At the ωB97M-V//ωB97X-D3(BJ) level, gaseous CuCp(SMe2) (name: (cyclopentadienyl)(dimethyl sulfide)copper) shows a carbon 2p content of the orbital containing the added electron in the fragmented negative ion of 43 %, a copper 3d content of the orbital containing the added electron in the fragmented negative ion of 30 %, a sulfur 3p content of the orbital containing the added electron in the fragmented negative ion of 25 % and an RMS orbital radius r_rms of the additional electron in the fragmented negative ion of 2.3 Å.

According to ωB97M-V//ωB97X-D3(BJ), gaseous C2H5Cl (name: chloroethane) has a carbon 2p content of the orbital containing the added electron in the fragmented negative ion of 92 %, a hydrogen 1s content of the orbital containing the added electron in the fragmented negative ion of 6 % and an RMS orbital radius r_rms of the additional electron in the fragmented negative ion of 1.3 Å.